compound & space group & case & theory & remark & result \\
\hline
amorphous In-Ga-O with In:Ga = 1:1 & - & Ga atom (bonded to 4 O; 2.62 Å from the defect) at an O vacancy with one H 2.5 Å away (charge -1; as H on metal; the missing O was bonded to 3 In; the metals nearest to the vacant site are In at 1.6 Å, In at 1.9 Å, In at 2.2 Å, Ga at 3.2 Å and In at 3.5 Å) & HSE06 on r2SCAN geometries & such values missed their lab check; a learned potential made the glass; metals trap two of the electrons, and in HSE06 such forms are almost never as stable as charge +1 & gallium-71 quadrupolar coupling C_Q 20.4 MHz \\
cubic InAl$_{3}$P$_{4}$ (indium aluminum phosphide) & P$\bar{4}$3m & Li at the In position (Li$_{\mathrm{In}}$), ordered phase of the alloy, optimal growth conditions for incorporation, chemical potentials of -1.19 eV (Li) and -0.64 eV (In) relative to their elemental references & r2SCAN with HSE06 band edges & not checked against measurements & defect formation energy at the valence band maximum (q = +3) 3.65 eV; defect formation energy at the valence band maximum (q = -2) 4.23 eV; defect formation energy at mid-gap 1.83 eV \\
bilayer of H-WSTe (S-W-Te from the bottom) midway between AbA BcB and AbA CaC stacking & - & atomic planes listed from the bottom, A/B/C for anions and a/b/c for cations & LDA & not checked against measurements; rough, as the gap is nearly or fully closed & E − E(AbA BcB) 31.27 meV per unit cell; vdW gap d$_{vdW}$ (atomic plane to atomic plane) 3.276 angstrom; potential step (top vacuum minus bottom vacuum) 2511.5 mV \\
zircon-type HfSiO$_{4}$ & - & interstitial H atom complexed with La at the Hf position (H$_{\mathrm{i}}$–La$_{\mathrm{Hf}}$), charge +2, spin 1, about C1 symmetry, nucleus: La with 8 O at 2.33 to 2.47 Å and 1 H at 2.65 Å, part of the defect, 4.78 Å from the atom with the most spin & HSE06 & the defect's images may have set the spin's place; the isotropic part lacks core polarization & smallest-magnitude principal value of the HFC tensor A(¹³⁹La) 11.2 MHz; ¹³⁹La A-tensor principal component (intermediate in magnitude) 18.9 MHz; largest-magnitude principal value of the ¹³⁹La hyperfine tensor 23.0 MHz \\
intermediate of the gas-phase ligand exchange VOCl3 + Al(N(CH3)2)3 → VO(N(CH3)2)Cl2 + Al(N(CH3)2)2Cl & - & singlet state, old and new bonds both present & PW6B95-D3(BJ)//ωB97X-D3(BJ) & not checked against measurements & ΔH_298 with respect to the isolated reactants -132.5 kJ mol⁻¹ \\
monoclinic HfO$_{2}$ & P2$_{1}$/c & Ta at the Hf position complexed with Lu at the Hf position (Ta$_{\mathrm{Hf}}$–Lu$_{\mathrm{Hf}}$), charge -1, spin 1/2, about C1 symmetry, nucleus: O with 3 Hf at 2.11 to 2.27 Å and 1 Ta at 2.20 Å, 2.2 Å from the atom with the most spin & PBEsol on HSE06 geometries & - & ¹⁷O A$_{iso}$ 1.06 MHz; anisotropic part b of the ¹⁷O hyperfine interaction (A∥ = a$_{iso}$ + 2b) -3.92 MHz; Voronoi spin population of the atom 0.043 electrons \\
diamond (111) face with all other surface sites capped by H atoms & - & reaction H(g) + SiH2Cl* → SiH2* + HCl(g) (abstraction by a radical) at a surface C atom, next to an H-covered C atom, in-plane cell area 0.88 nm² & transition-state theory on ωB97M-V//r2SCAN+rVV10 with a CCSD(T) cluster correction & r2SCAN+rVV10 missed its lab check on barriers & log10 of the reaction rate per free site in s⁻¹ from the gas at 1 Torr and 700 °C 1.9; log10 of the reaction rate per free site in s⁻¹ from the gas at 1 Torr and 900 °C 2.5; log10 of the reaction rate per free site in s⁻¹ from the gas at 1 Torr and 1100 °C 3.0 \\
Fe_5/MgO(100) (clean surface) & - & adsorbed without reacting with the surface & PBEsol & the same calculation in r2SCAN+rVV10 missed its lab check; the flat form isn't level & energy difference between heaped or upright and flat-lying structures (former minus latter) -1.74 eV \\
(Na, Sc)-codoped ZnO in the rocksalt structure (8.33% and 8.33% of cation sites, respectively) & - & unstressed, disorder represented by a single Zn$_{40}$Na$_{4}$Sc$_{4}$O$_{48}$ quasirandom cell & PBEsol & not checked against measurements & lattice constant a 4.301 angstrom \\
the transition state for diffusion of S into the Si-terminated C54-TiSi2(111) surface & - & axes a < b < c, 1.5 S atoms/nm², between its most stable site up to 2.15 Å deep and that 2.15 to 4.3 Å deep & rev-vdW-DF2 & the clean surface is partly reconstructed; the saddle leads to a state with a displaced host atom & lower of the two S vibrational frequencies perpendicular to the path (host atoms fixed) 240 cm^-1; frozen-host vibration frequency of the sulfur atom for the harder of its two modes transverse to the path 341 cm^-1 \\
amorphous GaF3 & - & ligand transfer F* + TiCl4 → Cl* + TiFCl3, which hands Cl to a top Ga atom (originally bonded to 5 F), 1.39 nm² cell & rev-vdW-DF2//r2SCAN+rVV10 & not checked against measurements; one site of one small amorphous model & E(most strongly bound state found) − E(separated reactants) -1.91 eV; reaction energy from the most strongly bound state found to the separated products 1.32 eV \\
pristine Au(111) & - & ordered monolayer of C6H6O (R-OH → RO* + ½ H2, R = phenyl), grafting density 3.43 molecules/nm², 1 per simulation cell & BEEF-vdW on rev-vdW-DF2 geometries & not checked against measurements; without the herringbone reconstruction & average reaction energy per adsorbate (uncoated surface and gas as reference, negative = favourable) 0.98 eV; work function of the unfunctionalized surface 5.37 eV \\
hydroxylated hexagonal La2O3(0001), with 10.0 OH per nm² & - & F atom (bonded to 3 La of the surface) of reacted XeF2 (split into Xe (with no bond to the surface) and 2 × F (on La)), coverage 0.83 per nm² & PBEsol ΔSCF on r2SCAN+rVV10 geometries & its lab check passed, but had no case like this; one of several forms of this termination; the surface is metastable, as it has a lower form; other products may be lower; a little less sure, as it converged slowly & F 1s binding energy (referenced to the vacuum level of the adsorbate-free surface, calibrated to one measured line) 687.45 eV \\
θ-Al$_{2}$O$_{3}$ & - & F at the O position complexed with F at the O position (F$_{\mathrm{O}}$–F$_{\mathrm{O}}$), charge -1, spin 1/2, on the O site with 3 Al at a mean 1.83 Å and the O site with 3 Al at a mean 1.79 Å, about C1 symmetry, nucleus: Al with 2 O at 1.83 to 1.87 Å, 1 F at 1.98 Å and 1 Al at 2.46 Å, with the most spin & HSE06 & the sign means little, as η is near 1 & ²⁷Al quadrupolar coupling constant 19.0 MHz; electric field gradient asymmetry parameter 0.92 \\
initially bare Rh(100), after adsorbing 13.9 I per nm² & - & 1.15 nm² cell & r2SCAN+rVV10 & a rebuilt layer, which a real surface needn't reach; from a provisional projection; its electronic state is in doubt; r2SCAN+rVV10's magnetism here may be an artefact & mean I-Rh ICOHP for added iodine bonded to 1 Rh -2.31 eV; ⟨ICOBI⟩(I–Rh), added I, CN_Rh = 1 0.47 \\
the reaction WBr5* → WBr4* + Br* on Si-terminated tetragonal WSi2(112) precovered with 4.8 CH3 per nm² & - & 1.24 nm² cell & harmonic transition-state theory on optB88-vdW//rev-vdW-DF2 & the same calculation in rev-vdW-DF2 missed its lab check on clean surfaces' barriers; the surface itself rearranges; the layer rearranges into a higher form than its reference, and a lower one may exist; any barrier to entering the layer is left out; may be too fast, as any rise to the separated fragments isn't counted & base-10 logarithm of the reaction probability per incident gas molecule at 300 °C, if not blocked by the layer -2.0 \\
perovskite cell of 8 BaZrO$_{3}$ units with 1 of its zirconium atoms replaced by carbon & - & fully relaxed, space group R3m & r2SCAN+rVV10 & not checked against measurements; its symmetry isn't settled & max. O displacement from ideal site 0.41 angstrom \\
lone W adatom on 3% biaxially compressed Pt(111) & - & - & transition-state theory on PBEsol & not checked against measurements; the prefactor is assumed, and may be tenfold off & k$_{hop}$ per path along the easiest direction (T = 25 °C) 1.7e+10 s⁻¹; k$_{hop}$ per path along the easiest direction (T = 100 °C) 6.9e+10 s⁻¹; k$_{hop}$ per path along the easiest direction (T = 250 °C) 3.7e+11 s⁻¹ \\
a-InGaZnO (In:Ga:Zn = 1:1:4) & - & O atom (bonded to 2 In and 2 Zn; 2.57 Å from the defect) at interstitial H (charge -1; as H on metal; nearest metals Zn at 1.9 Å, In at 1.9 Å, Zn at 2.2 Å, Zn at 2.5 Å and Zn at 3.2 Å) & LAK on r2SCAN geometries & such values missed their lab check; a learned potential made the glass; usually not the lowest form at this charge; includes a lasting rearrangement of the glass; the sign means little, as η is near 1 & nuclear quadrupole coupling constant C_Q of ¹⁷O 1.65 MHz \\
the reaction Co(CO)3(NO)* → Co(CO)3* + NO* on Al/Co-terminated CoAl(110) precovered with 4.4 CH3 per nm² & - & 0.91 nm² cell & harmonic transition-state theory on optB88-vdW//rev-vdW-DF2 & the same calculation in rev-vdW-DF2 missed its lab check on clean surfaces' barriers; the barrier may be too high, as the path starts above the reactants' lowest state; the saddle has no imaginary mode on a rigid slab; the layer rearranges into a higher form than its reference, and a lower one may exist; may be too fast, as any rise to the separated fragments isn't counted & base-10 logarithm of the reaction probability per incident gas molecule at 300 °C, if not blocked by the layer 0.0 \\
formation of RhH(PH$_{2}$)Cl(CO) from RhCl(CO) and PH$_{3}$ by gas-phase oxidative addition & - & - & CCSD(T)//ωB97X-D3(BJ) & the same calculation in ωB97M-V missed its lab check on activation energies; its basis overbinds saddles with such heavy atoms, so the barrier is probably too low & enthalpy of the singlet transition state relative to the separated reactants at 298 K -89.0 kJ mol⁻¹ \\
the aqueous cleavage of the Si-N bond of Si(NH2)3-N(SiH3)2 (a cluster model of silicon nitride) by HF with H3PO4 & - & 3 further explicit waters, etchant at 1 mol/L, its parts already together, associative path & ωB97M-V/SMD//B3LYP-D4 & this method missed its lab check; in ωB97M-V/SMD it lies below a neighboring minimum, so is no barrier from that side & Gibbs energy of the sixth transition state relative to the separated reactants, H transfer, 25 °C -67.6 kJ mol⁻¹ \\
β-Si$_{3}$N$_{4}$(0001) (6.0 NH$_{2}$/nm², 6.0 NH/nm²) & - & C atom (in a molecule with no bond to the surface; bonded to 3 H and N; one of 6 alike) of intact adsorbed ZrCp(NMe2)3, adsorbed at an areal density of 0.67/nm² & HSE06 ΔSCF on r2SCAN+rVV10 geometries & its lab check passed, but had no case like this & C 1s binding energy (referenced to the vacuum level of the adsorbate-free surface, calibrated to one measured line) 289.83 eV \\
m-HfO$_{2}$($\bar{1}$11) fluorinated to 18.3 F per nm² & - & reaction Hf* + 4 F* + NH3(g) → Hf vacancy + HfF3(NH2)(g) + HF(g) at a top Hf atom (originally bonded to 6 F; already out on the surface, 6.3 Å from its lattice site), on a reconstructed surface, cell area 1.31 nm² & r2SCAN+rVV10 & this method missed its lab check on which materials etch; the surface has many rebuilt forms, and lower ones may exist; the surface is metastable, as it has a lower form & overall energy of reaction per atom etched 3.79 eV \\
rhombohedral YOF & R$\bar{3}$m & Rh at the Y position (Rh$_{\mathrm{Y}}$) & HSE06 & less sure for a partly filled d or f shell; the host's gap may be too narrow & charge-state transition level (2+/1+) referenced to the VBM 1.72 eV; charge-state transition level (2+/1+) under the CBM 4.92 eV; charge-state transition level (1+/0) referenced to the VBM 2.12 eV; charge-state transition level (1+/0) under the CBM 4.52 eV; charge-state transition level (0/1-) referenced to the VBM 2.71 eV; charge-state transition level (0/1-) under the CBM 3.93 eV \\
bare Ru(0001) & - & ordered monolayer of the sulfonic acid C10H5F17O3S (R-SO3H → RSO3* + ½ H2, R = 1H,1H,2H,2H-perfluorodecyl) & r2SCAN+rVV10 on rev-vdW-DF2 geometries & not checked against measurements; a small difference, which magnifies errors & reaction energy per additional molecule as coverage goes from 2.27 to 2.65 nm⁻² (negative if favourable) -4.1 eV; reaction energy per additional molecule as coverage goes from 2.65 to 3.17 nm⁻² (negative if favourable) -3.4 eV \\
4H-SiC & P6$_{3}$mc & vanadium at the Si position complexed with As at the Si position, minimum-energy configuration at every charge state & HSE06 & not checked against measurements & V$_{rel}$ (q = +1, E$_{F}$ = VBM) 5.5 Å³; relaxation volume in charge state +1 with the Fermi level at the conduction band minimum 5.9 Å³; strain derivative of the defect formation energy, dE_f/dε, for biaxial tension in the (001) plane, q = +1, E$_{F}$ at the VBM -205 meV/%; strain sensitivity of the defect formation energy under [100] uniaxial tensile stress, signed minimum over orientations (q = +1, Fermi level at VBM) -94 meV/%; upper limit over orientations of the formation energy vs. tensile strain slope, uniaxial stress along [100], charge +1, Fermi energy at the valence band edge -75 meV/% \\
O interstitial in amorphous Ga-Zn-O (Ga:Zn = 1:2) & - & at a site where it rests at charge 0 as a peroxide ion, with O bonded to Ga at 1.97 Å, Zn at 2.29 Å, and O bonded to Zn at 2.05 Å, Ga at 2.11 Å, Zn at 2.21 Å & HISS & a learned potential made the glass; not checked against measurements, and a related check on crystals missed; a single hole may be bound too weakly; one site in one model & effective Hubbard correlation energy U of the defect -1.29 eV \\
short-circuited CoSi$_{2}$(001)/Hf$_{0.5}$Zr$_{0.5}$O$_{2}$(001)/CoSi$_{2}$(001) capacitor with a ferroelectric Pca2_1 film and Si-terminated electrodes & - & 8 cation planes thick, ordered alloy, fluorite-type CoSi2 strained to fit the film, abrupt single-domain model, polarization counted from cubic fluorite, with 1/2 O removed for each outermost cation at its top interface, polarized away from the top interface & PBEsol on r2SCAN+rVV10 geometries & the same calculation in HSE06 missed its lab check; the electrode is strained by up to 5.1% & Schottky barrier for electrons Φ$_{Bn}$ (P away from the contact) 1.50 eV; Schottky barrier for electrons Φ$_{Bn}$ (P toward the contact) 1.37 eV; hole barrier height for polarization directed away from the interface 2.53 eV; hole injection barrier at the electrode to which the polarization points 2.66 eV \\
B impurity at the bcc-W Σ19(116)[1$\bar{1}$0] STGB & - & substitutional at the most compressed W site, one solute per 0.62 nm² & r2SCAN & this method missed its lab check & solute binding energy relative to an interstitial site in bulk W, negative if bound -3.06 eV \\
GaP (gallium phosphide) & - & interstitial H atom complexed with a missing P atom (H$_{\mathrm{i}}$–V$_{\mathrm{P}}$), charge -1, spin 1/2, about Cs symmetry, nucleus: P with 4 Ga at 2.35 to 2.42 Å, 5.78 Å from the atom with the most spin, mean of 2 alike & HSE06 & - & Voronoi spin population of the atom 0.027 electrons; net s-electron spin within the atom's projector augmented-wave sphere 0.004 electrons; p contribution to the site's PAW-sphere spin magnetisation 0.014 electrons \\
gas-phase TS for protolytic formation of NbH$_{2}$Cl$_{3}$ from NbHCl$_{4}$ and H$_{2}$ with release of HCl & - & along the singlet reaction coordinate & ωB97X-D3(BJ) & - & d(H–Cl) of the forming bond 1.42 angstrom; Mayer bond order of the forming H-Cl bond 0.62 \\